First-principles data

crystal & functional & energy per unit interface area [J/m²] \\
\hline
dimolybdenum carbide on top of silicon (111) & r2SCAN & 0.99 \\